Calculated properties

Calculations on CaEu3Se4 (space group Cmmm, no. 65) with the free ion's multiplets yield a free f ion's effective moment at 300 K of 7.9 μB.